According to r2SCAN, orthorhombic ZnMgCa (space group Cmcm) has a Ca 3d PDOS at E_F (states/eV/Ca atom) of 0.79 and a Zn 3d PDOS at E_F (states/eV/Zn atom) of 0.006.

At the r2SCAN+rVV10 shifted to the HSE06 gap level, orthorhombic Sr4As3 (space group Pbam) shows a static index of refraction (electronic only) of 2.79, an optical dielectric constant of 7.76, a refractive index at a wavelength of 589 nm of 3.31, a long-wavelength refractive-index anisotropy of 0.089, a refractive-index anisotropy at 589 nm of 0.051 and a direct absorption onset at α = 1 μm⁻¹ of 1.90 eV.